Computed values

[r2SCAN meta-GGA] RbScO2 (space group P63/mmc), at 6 GPa: calculated smallest valence-to-conduction band gap at the same k-point = 4.491 eV
[DD-r²SCANH] SeO2 (space group Pmc21), +3% uniaxial strain along [010]: calculated smallest valence-to-conduction band gap at the same k-point = 6.792 eV
[HISS] BiCs2LaTe4 (space group P2/m): calculated smallest valence-to-conduction band gap at the same k-point = 2.424 eV
[revTPSS] RbYRuH6 (space group F-43m): calculated smallest valence-to-conduction band gap at the same k-point = 2.384 eV